First-principles data

1. monoclinic AsGa4In2P3Sb2 (C2), at the lattice parameters of In2Al4AsP3Sb2: DFT (PBEsol) (remark: without LO-TO splitting) highest-frequency Γ mode without LO–TO splitting 324 cm^-1
2. W3VCN (Imm2): HSE06 hybrid DFT average volume per atom 12 Å³ per atom